Computed values

w-AlN, V_N–Li_Al center, charge +2, spin 1/2, about Cs symmetry, nucleus: Al with 4 N at 1.87 to 1.88 Å, 1.88 Å from the atom with the most spin by DFT-HSE06 → quadrupole coupling constant C_Q(²⁷Al) -2.42 MHz, EFG asymmetry parameter η 0.41, integrated spin magnetization in the atom's Voronoi volume 0.000 electrons, s-projected spin magnetization within the atom's PAW sphere -0.003 electrons, spin-up minus spin-down p occupation in the atom's PAW sphere -0.005 electrons, integrated d spin density inside the atomic PAW sphere 0.005 electrons
non-crystalline Ga-Zn oxide of metal composition Ga:Zn = 1:5, O atom (bonded to 4 Zn at 1.96 to 2.00 Å) (the lower in coupling of 2 such), defect-free quenched configuration #4 by r²SCAN with semicore states (remark: such values missed their lab check; a learned potential made the glass) → ¹⁷O quadrupolar coupling constant C_Q -1.69 MHz
Cu (Fm-3m, No. 225), pair of substitutional cobalt (replacing copper) and interstitial oxygen atoms, 108 atoms in the defect-free supercell by RPBE on rescaled r²SCAN geometries (remark: not checked against measurements; only an order of magnitude, with no vibrational entropy) → log10 of the equilibrium association constant K = [XY]/([X][Y]) in dilute solution at 100 °C (pair and free-solute concentrations per host atom) 4.0, log10 of the equilibrium association constant K = [XY]/([X][Y]) in dilute solution at 400 °C (pair and free-solute concentrations per host atom) 2.6
reaction Al(EtCp)(CH3)2* → Al(EtCp)(CH3)* + CH3* on Al-terminated Ni2Al3(10-11) by rev-vdW-DF2 (remark: the saddle has no imaginary mode on a rigid slab; the saddle is mainly another motion than the bond's breaking; further bonds break past the saddle) → Al–C distance in the transition state, breaking bond 3.26 Å, ZPVE correction to the forward barrier height -0.01 eV
one Cl atom replacing one O atom in amorphous In-Ga-Zn oxide (In:Ga:Zn atomic ratio 1:3:2), fourfold-coordinated O site, originally 1.79 Å from Ga, 1.94 and 2.10 Å from two Zn, 2.41 Å from In by DFT-r2SCAN (remark: a learned potential made the glass; not checked against measurements; one site in one model; includes a lasting rearrangement of the glass) → Fermi level, counted upwards from the conduction band minimum, at which the ion takes two electrons and parts into a neutral O vacancy and a distant ion (charge +1) -0.10 eV
amorphous In-Ga-Zn oxide (In:Ga:Zn = 3:2:1), In atom (neighbours O at 2.07, 2.12, 2.15 and 2.20 Å; nearest metal Ga at 2.94 Å; 1.98 Å from the defect) with the most spin in its sphere at an O vacancy with one H 2.8 Å away (charge 0; as H on metal; the missing O was bonded to 1 In, 1 Ga and 2 Zn; the metals nearest to the vacant site are Ga at 2.0 Å, In at 2.0 Å, Zn at 2.2 Å, Zn at 2.5 Å and In at 3.6 Å) by HSE06 on r²SCAN geometries (remark: not checked against measurements; a learned potential made the glass; it may ionize in a larger cell; this method's Ga and In couplings were 30 to 70% too small in two measured radicals; the isotropic part lacks core polarization; this form is never the stable one in HSE06) → isotropic hyperfine parameter a for In-115 2220 MHz, principal ¹¹⁵In hyperfine coupling constant of least magnitude 2160 MHz, ¹¹⁵In HFCC (intermediate-magnitude principal component) 2165 MHz, strongest principal hyperfine coupling to the indium-115 nucleus 2337 MHz
entrance-channel complex of the gas-phase PtClF(CO)2 + HF → PtF2(CO)2 + HCl protolysis, in the singlet electronic state by r²SCAN-D4//ωB97X-D3(BJ) (remark: not checked against measurements) → enthalpy change from the free reactants at 298 K -42.0 kJ mol⁻¹
m-HfO2, V_O–Ba_Hf center, O site surrounded by 3 Hf atoms averaging 2.08 Å away, m_tot(q = +2) = 0 μB, m_tot(q = +1) = 1 μB by DD-r²SCAN (remark: one charge is never the lowest (negative U); one vibration describes it poorly; such values missed their lab check) → effective phonon frequency ħΩ for charge state +2 in the +2/+1 configuration coordinate diagram 56 meV, Huang–Rhys factor on the q = +1 potential energy surface, starting from the q = +2 structure 140, effective phonon frequency ħΩ for charge state +1 in the +2/+1 configuration coordinate diagram 30 meV
ordered AlSb0.75As0.25 (P-43m, No. 215), Hf_Al, ordered alloy, at the chemical-potential limit that minimizes the defect formation energy, μ_Hf = -1.61 eV and μ_Al = -0.48 eV referenced to the elements by r²SCAN+rVV10 with HSE06 band edges + a polaron self-interaction correction (remark: not checked against measurements) → energy of formation for net charge 0 with the electron chemical potential at the VBM 2.64 eV
zincite (ZnO), Ru_Zn, total spin moment of 1 μB in the +3 charge state and 0 μB in the +2 charge state by DFT-HSE06 → ε(+3/+2) − E_v 0.22 eV, E_c − ε(+3/+2) 2.32 eV
AlSb (space group F-43m) doped with Ge to 1.1×10²¹ cm⁻³ (6.25% substitution of Al), without spin-orbit coupling, r2SCAN+rVV10 cell size and shape kept as before doping, periodically spaced neutral dopants by DFT-r2SCAN (remark: not checked against measurements) → calculated majority-spin in-gap impurity band centroid above the valence band edge 1.11 eV, calculated E_bottom(in-gap impurity band, majority spin) − E_V 0.66 eV, calculated in-gap IB maximum, E_max − E_v (majority spin) 1.23 eV, degree of filling of the spin-majority impurity band in the forbidden gap 75 %, Ge site-projected character of the majority-spin impurity band (IB) within the bandgap 21 %, contribution of the atoms neighboring Ge to the majority-spin in-gap impurity band 50 %
amorphous oxide with a metal composition of In:Ga:Zn = 2:1:3, O atom (bonded to 2 In and 1 Ga at 1.89 to 2.19 Å), defect-free quenched configuration #6 by LAK on r²SCAN geometries (remark: such values missed their lab check; a learned potential made the glass) → ¹⁷O quadrupolar coupling constant C_Q 5.15 MHz
gaseous GaCl(NEt2), name: chloro(diethylamido)gallium by binary-encounter-Bethe (BEB) theory on G0W0 levels//ωB97X-D3(BJ) (remark: this method missed its lab check) → maximum total EI cross section 20.8 Å²
amorphous oxide with a metal composition of In:Ga:Zn = 2:3:1, Zn atom (bonded to 4 O; 2.70 Å from the defect) at an O vacancy (charge +2; the missing O was bonded to 2 Ga and 1 Zn; nearest metals Ga at 2.0 Å, Zn at 2.1 Å, Zn at 2.7 Å, Ga at 3.2 Å and Ga at 3.2 Å) by DFT-r2SCAN (remark: such values missed their lab check; a learned potential made the glass; includes a lasting rearrangement of the glass) → C_Q(⁶⁷Zn) 29.1 MHz, EFG asymmetry parameter η 0.16
C-type Y2O3, Sc_Y, energetically preferred configuration in each charge state by DFT-r2SCAN (remark: not checked against measurements) → Ω_rel at q = 0 -8.0 Å^3, slope of the defect formation energy versus biaxial strain in the (001) plane (tensile positive) for charge state 0 74 meV/%, minimum ∂E_form/∂ε over orientations, uniaxial tension along [110] with lateral relaxation, charge state 0 21 meV/%, strain sensitivity of the defect formation energy under [110] uniaxial tensile stress, signed maximum over orientations (q = 0) 38 meV/%
ZrB2 (P6/mmm, No. 191), Nb_Zr, element-rich limits at μ_i = μ_i(pure element) or where a vacancy formation energy reaches zero, other compounds neglected by DFT-r2SCAN (remark: not checked against measurements; may not be converged with the cell's size) → defect formation energy of dissolved Nb, Zr-rich chemical potentials, bulk Nb reference 0.90 eV, defect formation energy of dissolved Nb, B-rich chemical potentials, bulk Nb reference -2.30 eV
a Si dangling bond (backed by two Si and one Ge) near the interface of SiO2 on Si0.75Ge0.25(110) strained to Si, 0.8 Å into the Si0.75Ge0.25 from interface 2, total charge +1, reaction: Si-H + H in a bond of the channel → bare Si + H2 by DFT-HSE06 (remark: one path at one site in one model; an end point may not be fully relaxed; more than one step, with one saddle converged; the path dips below its end; this method missed its lab check) → reverse activation energy 0.50 eV
non-crystalline In-Ga oxide of metal composition In:Ga = 1:5, Ga atom (bonded to 4 O at 1.84 to 1.88 Å) (the lower in coupling of 2 such), defect-free quenched configuration #8 by LAK on r²SCAN geometries (remark: such values missed their lab check; a learned potential made the glass) → ⁷¹Ga quadrupole coupling constant (C_Q) -15.8 MHz
hexagonal La2O3, Y_La–Al_La center, charge -1, spin 1/2, about Cs symmetry, nucleus: Y with 7 O at 2.20 to 2.99 Å and 1 Al at 3.19 Å, part of the defect and with the most spin by r²SCAN on HSE06 geometries → integrated spin magnetization in the atom's Voronoi volume 0.103 electrons
P_Si with additional H near the interface of HfO2/SiO2 on strained Si0.75Ge0.25(001) (strained to Si), 7.3 Å deep in Si0.75Ge0.25, from interface 1 at its top (001) face bordering SiO2 by HISS (remark: one site in one model; a metastable level in HSE06; the passivant doesn't stay bonded at the defect; its depth differs with its charge; the same calculation in HSE06 missed its lab check) → +1/0 CTL relative to the Si0.75Ge0.25 VBM 0.15 eV
Zr(CH3CH(CH2)CH3)F3 adsorbed on Al-terminated D023-ZrAl3(110) by rev-vdW-DF2 → net QTAIM charge on the adsorbate -1.71 e, work function change upon adsorption at one adsorbate per 1.47 nm² -0.38 eV, highest unscaled harmonic adsorbate frequency ω_max 3014 cm⁻¹
surface reaction MoF6* + SiCl3* ⟶ MoF5* + SiCl3F* on the Si-terminated Mo5Si3(110) slab by optB88-vdW//rev-vdW-DF2 (remark: this method puts whole depositions too far uphill) → ΔE_r (each adsorbed species calculated separately) -0.73 eV
reactant complex of the gas-phase protolysis Cu(iPr-amd) + CH3CH(CH3)OH → Cu(CH3CH(CH3)O) + HiPr-amd, singlet; HiPr-amd: N,N'-diisopropylacetamidine, iPr-amd: N,N'-diisopropylacetamidinate by ωB97X-D3(BJ) → S − S(separated reactants) at 298 K and 1 bar -188.3 J/(mol K), net Hirshfeld charge on the first reactant moiety 0.03 e
c-In2O3, Se_O, charge +1, spin 1/2, about C1 symmetry, nucleus: In with 6 O at 2.12 to 2.25 Å, 3.51 Å from the atom with the most spin by r²SCAN on HSE06 geometries (remark: this charge is never the stable one; the isotropic part lacks core polarization) → ¹¹⁵In isotropic hyperfine constant -53.5 MHz, ¹¹⁵In dipolar hyperfine coupling T (A∥ = A_iso + 2T) -1.33 MHz